We ran transition-state theory on ωB97M-V//r²SCAN+rVV10 on (cyclopentadienyl)tris(dimethylamido)hafnium adsorbed on a full inhibitor layer of HCOOH (bound by HCOOH + OH* → CHO2* + H2O; 6.7 per nm²) on amorphous HfO2 with 6.7 OH per nm² (1.19 nm² cell, gas at 10 Pa) (remark: not checked against measurements; one patch of a glass that a learned potential made; with estimated vibrations) and found that its log10 of the equilibrium fractional coverage by the intact molecule, ignoring reactions (250 °C) is -4.8.
We ran transition-state theory on optB88-vdW//r²SCAN+rVV10 on HfCl4 adsorbed on a full inhibitor layer of (dimethylamino)dimethyl(octyl)silane (bound by SiMe2(nOct)(NMe2) → SiC11H26N* + CH3*; 1.3 per nm²), less one molecule per cell, on W(110) (clean surface) (in-plane cell area 1.48 nm², pressure of the gas 10 Pa) (remark: not checked against measurements; with estimated vibrations) and found that its log10 of the equilibrium fractional coverage by the intact molecule, ignoring reactions (250 °C) is 0.0.